MgSiO3 (amorphous), reaction Si-O + H2O → Si-OH + H-O of one molecule with one Si-O bond, attack on Si with 4 O ligands, at one bond of length 1.6 Å selected for a low TS, leaving O attached to 1 Si and 3 Mg at 116°, 118° and 139° relative to the bond | r²SCAN+rVV10 (remark: a learned potential made the glass; other bonds change too; the attacked bond doesn't fully break; counted from a lower form of the glass) | zero-point correction to the reaction energy (from the free gas and the empty glass): 0.08 eV
one palladium atom on a suspended hexagonal BN single layer with one boron monovacancy | HSE06+rVV10 on r²SCAN+rVV10 geometries (remark: the same calculation in r2SCAN+rVV10 missed its lab check) | binding energy (at its deepest site, against the free atom, positive if bound): 5.51 eV | energy relative to the free atom (at the transition state for passing through): -3.87 eV | energy relative to an adatom on the pristine sheet (at its deepest site): -4.52 eV | energy relative to an adatom on the pristine sheet (at the transition state for passing through): -2.88 eV
fluorinated anatase TiO2(101) with an F coverage of 10.3 nm⁻², reaction Ti(acac)3* + F* + Hacac(g) → Ti(acac)4* + HF(g) at a top Ti atom (originally bonded to 4 O and 2 F), A = 1.16 nm² per surface cell | rev-vdW-DF2//r²SCAN+rVV10 (remark: not checked against measurements; a state may be metastable; crowded by its periodic images) | reaction energy of the ligand's uptake: 0.68 eV
nitrogen–ruthenium neutral-atom pair in isolation, pair energy minus the sum of the isolated-atom energies, lowest state found | scalar-relativistic MP2 (remark: not checked against measurements) | interaction energy (0.15 Å apart): 10108.7 eV | interaction energy (0.2 Å apart): 5952.7 eV | interaction energy (0.25 Å apart): 3745.1 eV | interaction energy (0.3 Å apart): 2446.5 eV | interaction energy (0.35 Å apart): 1659.3 eV | interaction energy (0.4 Å apart): 1167.2 eV
O vacancy with added N near the interface of orthorhombic Hf0.5Zr0.5O2(100) on amorphous SiO2, located 0.3 Å inside the orthorhombic Hf0.5Zr0.5O2 layer from interface 1 | HISS (remark: one site in one model; the passivant doesn't stay bonded at the defect; includes a wider rearrangement of the stack; not checked against measurements) | binding energy (positive if bound) relative to a free N atom (Fermi level at the VBM of orthorhombic Hf0.5Zr0.5O2): 6.46 eV
I atom transfer from adsorbed SiHI2 to the Si-terminated (112) surface of tetragonal MoSi2, leaving SiHI* | rev-vdW-DF2 (remark: this method missed its lab check) | activation barrier from the adsorbed reactant: 0.01 eV
HNMe2 adsorbed on bare Ge(100), with buckled dimers (p(2×2)), coverage 0.78 per nm², intact | rev-vdW-DF2//r²SCAN+rVV10 (remark: the same calculation in r2SCAN+rVV10 missed its lab check) | adsorption energy (negative if bound): -1.35 eV
Rh(111) with adsorbed cyclo-CH2CH2CH2CHCHCH | r²SCAN+rVV10//rev-vdW-DF2 (remark: the same calculation in rev-vdW-DF2 missed its lab check; the slab's lower magnetic state isn't used) | formation energy (against CH4(g) and H2(g)): 4.24 eV
amorphous InGaZnO4 surface at a coverage of 6.9 OH per nm², C atom (in C6H15O3Si; bonded to 2 H, O and C; C-O 1.44 Å, C-C 1.51 Å; one of 2 alike) of the adsorbed product of the step O-H* + Si(OEt)4 → O-Si(OEt)3* + EtOH, surface coverage 0.86 nm⁻² | r²SCAN+rVV10 (remark: one small patch, and a learned potential made the glass; the surface is metastable, as it has a lower form; the product may have lower forms) | bond length C-H: 1.09 Å | height above the adsorbate-free surface's top heavy atom: 2.6 Å
ferroelectric LiNbO3 in R3c, Ta on Li's site | r²SCAN with HSE06 band edges + a polaron self-interaction correction (remark: a charge may not be stable) | zero phonon line (hole capture at charge +3): 4.08 eV | relaxation energy (hole capture at charge +3): 0.81 eV | mean phonon energy (hole capture at charge +3): 91 meV | lower bound on the Huang Rhys factor (hole capture at charge +3): 8.9 | classical barrier to nonradiative capture (hole capture at charge +3): 3.32 eV | emission width at 300 K (hole capture at charge +3): 0.66 eV
free-standing (110) slab of polar orthorhombic (Pca21) Hf0.5Zr0.5O2 with 8 cation layers, c-axis polarization, alternating hafnium and zirconium planes, H2O uptake of 2 per 37 Å² per side | r²SCAN on r²SCAN+rVV10 geometries (remark: not checked against measurements; sensitive to the arrangement of H) | magnitude of the difference between its faces' vacuum levels: 0.13 eV
α-cristobalite SiO2(101) with 4.9 single silanols per nm², C atom (in C2H6NSi; bonded to 2 H, N and Si) of the adsorbed product of the step O-SiH(NMe2)2* → O-SiH(NMeCH2)* + HNMe2 (earlier: SiH(NMe2)3 binds at O-H and loses NMe2 as HNMe2), coverage 0.61 per nm² | r²SCAN on r²SCAN+rVV10 geometries (remark: the product may have lower forms) | Bader charge of C (ground state): -0.43 e | Bader charge of C (with the core hole, counting its charge): -1.06 e | adsorbate's gain of Bader electrons with the core hole (which overstates the charge transfer): 0.12
AlN, Sb_N defect, minimum-energy configuration at every charge state | HSE06 hybrid DFT (remark: not checked against measurements) | transition level above the valence band top at a hydrostatic volume change of -1.5% (+1/0): 2.028 eV | transition level above the valence band top at a hydrostatic volume change of +1.5% (+1/0): 1.962 eV | transition level above the valence band top at -2% biaxial strain in the (001) plane (+1/0): 2.023 eV | transition level above the valence band top at +2% biaxial strain in the (001) plane (+1/0): 1.907 eV | transition level above the valence band top at -1% strain under uniaxial stress along [100] in the most favourable orientation (+1/0): 2.008 eV | transition level above the valence band top at +1% strain under uniaxial stress along [100] in the most favourable orientation (+1/0): 1.980 eV
the aqueous cleavage of the Si-O bond of Si(OH)2F-OSi(OH)3 (a cluster model of SiO2) by water (helped by HF), 3 further explicit waters, etchant at 1 mol/L, associative path | PBE0-D3(BJ)/SMD//B3LYP-D4 (remark: this method missed its lab check) | Gibbs energy of the reactant complex relative to the separated reactants (25 °C): 6.5 kJ/mol | Gibbs energy of the intermediate relative to the separated reactants (adduct, 25 °C): 43.1 kJ/mol | Gibbs energy of the second transition state relative to the separated reactants (Si-O breaks and 3 H transfers, 25 °C): 78.1 kJ/mol | Gibbs energy of the product complex relative to the separated reactants (25 °C): 18.3 kJ/mol
bare TiN(100), surface Ti atom (bonded to 5 N, and to Cl of the adsorbate; level with the adsorbate-free surface's top heavy atom; one of 2 alike) beside the adsorbed product of the step MoO2Cl2 → MoO2Cl* + Cl*, coverage 0.86 per nm² | r²SCAN ΔSCF on r²SCAN+rVV10 geometries (remark: its lab check passed, but had no case like this; the product may have lower forms) | core-level Ti 2p3/2 binding-energy shift (relative to the substrate's own line): 0.29 eV | initial-state part of the Ti 2p3/2 shift (relative to the substrate's own line): 0.42 eV | final-state (screening) part of the Ti 2p3/2 shift (relative to the substrate's own line): -0.13 eV
monoclinic HfO2 in P21/c, Au_i defect, charge +1, atom: Hf with 7 O at 2.06 to 2.25 Å and 1 Au at 2.65 Å, 2.7 Å from the defect | r²SCAN ΔSCF (remark: such values missed their lab check, which had only other elements; the frozen core may make Hf's shifts 10 to 20% too large) | core-level Hf 4f binding-energy shift (relative to the perfect crystal): 0.27 eV | initial-state part of the Hf 4f shift (relative to the perfect crystal): 0.40 eV | final-state (screening) part of the Hf 4f shift (relative to the perfect crystal): -0.13 eV
the reaction Al(N(CH3)3)* → Al* + N(CH3)3* on Al/Ir-terminated IrAl(110) | RPBE//rev-vdW-DF2 | activation barrier from the adsorbed reactant: 1.13 eV
regular Si-O bond near the interface of SiO2 on the polar faces of GaN, 1.3 Å into the amorphous SiO2 from interface 1, the Ga face, (0001), of GaN against SiO2, total charge 0, reaction: Si-O + H2O → Si-OH + H-O | HISS (remark: one path at one site in one model; an end point may not be fully relaxed; more than one step, with one saddle converged; not checked against measurements) | energy of the transition state relative to the neutral site alone and H2O in the gas: 0.79 eV
MgO, Ge_Mg defect, charge 0, atom: Mg with 6 O at 2.01 to 2.11 Å, 4.3 Å from the defect | PBEsol ΔSCF on r²SCAN geometries (remark: such values missed their lab check, which had only other elements; the frozen core may make Mg's shifts 10 to 20% too large) | core-level Mg 2p binding-energy shift (relative to the perfect crystal): -0.22 eV
a free-standing (011) film of 8 cation layers cut from monoclinic (P21/c) ZrO2, with 3 NH3 taken up on each face per 38 Å² cell | one-shot HSE06 on r²SCAN+rVV10 orbitals and geometries (remark: not checked against measurements) | surface energy (mean of both faces, relative to the crystal and free NH3 at 0 K): 0.41 J/m2 | energy relative to the bulk monoclinic (P21/c) phase and free NH3 at 0 K: 120.7 meV per cation | energy change from the bare film (per NH3 taken up, negative if favorable): -0.851 eV
otherwise H-terminated Si(001)-(2×1) with rebonded SB steps, reaction Si3H8(g) → Si2H5* + SiH3* (dissociative adsorption) at two neighbouring rebonded atoms at a step's foot (bare Si and bare Si), lateral cell area of 4.73 nm² | transition-state theory on HSE06-D3(BJ)//r²SCAN+rVV10 (remark: r2SCAN+rVV10 missed its lab check on barriers; a barrierless path may exist) | log10 of the rate of crossing the barrier in s⁻¹ (from the gas at 1 Torr, per free site, 600 °C): 4.2 | log10 of the rate of crossing the barrier in s⁻¹ (from the gas at 1 Torr, per free site, 800 °C): 3.7 | log10 of the rate of crossing the barrier in s⁻¹ (from the gas at 1 Torr, per free site, 1000 °C): 3.3 | log10 of the rate constant of crossing the barrier in s⁻¹ (from the adsorbed state, 400 °C): 10.7 | log10 of the rate constant of crossing the barrier in s⁻¹ (from the adsorbed state, 600 °C): 11.0 | log10 of the rate constant of crossing the barrier in s⁻¹ (from the adsorbed state, 800 °C): 11.2
bixbyite In2O3, C_O defect, q = +4, C relaxed off-site to a vacancy–interstitial-like geometry, no electron–phonon scattering, defect density 1e20 cm⁻³ | HSE06 (partly with r²SCAN force constants) + T-matrix and Boltzmann transport (remark: the same calculation in r2SCAN missed its lab check on dopants that give free carriers; the defect's scattering is probably a little low; the change in the bonds probably reaches beyond the atoms calculated; rough, as an atom is too loosely held to be harmonic) | lattice thermal conductivity at 300 K (free paths limited by boundaries to 20 nm): 2.94 W/(m K) | lattice thermal conductivity at 300 K (free paths limited by boundaries to 100 nm): 4.28 W/(m K) | lattice thermal conductivity at 300 K (free paths limited by boundaries to 1000 nm): 6.71 W/(m K)
a-InZnO (In:Zn = 2:1), O atom (bonded to 3 In; 2.59 Å from the defect) at an O vacancy (charge +2; the missing O was bonded to 3 In; nearest metals In at 2.1 Å, In at 2.6 Å, In at 3.4 Å, In at 3.5 Å and In at 3.5 Å) | HSE06 on r²SCAN geometries (remark: such values missed their lab check; a learned potential made the glass) | quadrupole coupling C_Q of ¹⁷O: 5.92 MHz
In-doped monoclinic Hf0.5Zr0.5O2 (P21/c) with In on 18.8% of cation sites and charge-compensating vacancies on 4.69% of O sites, cell and ions relaxed to zero stress, single Hf13Zr13In6O61 SQS cell | HSE06 on r²SCAN+rVV10 geometries (remark: not checked against measurements) | calculated band gap (counting any defect levels): 5.03 eV
single Pt atom adsorbed on a suspended 2H-WSe2 monolayer | HSE06 hybrid DFT | most stable charge with Fermi level in mid gap: 0.00 e | only stable charge: 0.00 e
Nb in Im-3m, C at a vacancy trap site, equilibrated vacancies, P_CH4 = P_H2 = 1 bar, provided no compound phase forms | PBEsol on rescaled r²SCAN geometries (remark: not checked against measurements) | log10 of the solubility in C atoms per host atom (100 °C): -28.2 | log10 of the solubility in C atoms per host atom (400 °C): -12.7 | log10 of the solubility in C atoms per host atom (800 °C): -5.3
a-In–Ga–Zn–O with cation ratio In:Ga:Zn = 1:2:1, O vacancy (charge +1; the missing O was bonded to 1 In, 2 Ga and 1 Zn; nearest metals Ga at 1.8 Å, In at 1.9 Å, Ga at 2.1 Å, Zn at 2.5 Å and Zn at 3.5 Å) | LAK on r²SCAN geometries (remark: not checked against measurements; a learned potential made the glass; this form is never the stable one in HSE06) | standard deviation of the whole ESR pattern from In, Ga and H hyperfine splittings: 121.2 mT | standard deviation of the whole ESR pattern from In, Ga and H hyperfine splittings (without the nucleus that adds most): 41.0 mT | participation ratio of the spin (as a share of a cell of about 170 atoms): 0.051
cyclo[CCH(O)CHCHCH]* + O* → cyclo[CCCH(O)CHCH]* + OH* on Ru(10-15) | optB88-vdW//rev-vdW-DF2 (remark: not checked against measurements) | reaction energy (each species adsorbed separately): 0.30 eV
TaP in I41md, free-standing wire, 0.49 nm across and running along [100],, 4 atoms/cell, cell formula Ta2P2, 300 K, I ∥ wire axis | r2SCAN meta-GGA (remark: not checked against measurements; gapped, so only thermal carriers conduct and the value is very unsure; another spin state competes) | ballistic conductance: 0.0277 G₀ | ballistic conductance per cross-sectional area: 0.0113 ×10¹⁵ S/m² | ratio to the bulk's ballistic conductance per area: 0.222 | ratio to the bulk's conductivity (at the same constant relaxation time): 0.0669
D022 Al3Ta in I4/mmm, averaged over orientations, single crystal with fully diffuse surfaces, D022 structure | RPBE + a Boltzmann size-effect model (remark: not checked against measurements; its bulk resistivity comes from a calculation that missed its lab check) | square-wire resistivity at 295 K (5 nm wide): 143 μΩ cm | square-wire resistivity at 295 K (10 nm wide): 87.0 μΩ cm | square-wire resistivity at 295 K (20 nm wide): 57.4 μΩ cm | square-wire resistivity at 295 K (50 nm wide): 38.6 μΩ cm
a-In–Ga–Zn–O with cation ratio In:Ga:Zn = 1:1:4, O atom (neighbours Zn at 1.94 Å (which has 4 O), Zn at 1.96 Å (4 O), Zn at 1.97 Å (4 O), Zn at 2.05 Å (5 O)), sample 4, generated by quenching, no defect introduced | r²SCAN ΔSCF (remark: not checked against measurements; a learned potential made the glass) | core-level O 1s binding-energy shift (relative to its element's mean in the defect-free film): -0.13 eV
hydrogen–chromium neutral-atom pair in isolation, energies in the center-of-mass system, collision at zero impact parameter, lowest state found | scalar-relativistic LDA (remark: not checked against measurements) | distance of closest approach (at 1 eV): 1.084 Å | distance of closest approach (at 3 eV): 1.000 Å | distance of closest approach (at 10 eV): 0.833 Å | distance of closest approach (at 30 eV): 0.635 Å | distance of closest approach (at 100 eV): 0.4336 Å | distance of closest approach (at 300 eV): 0.2816 Å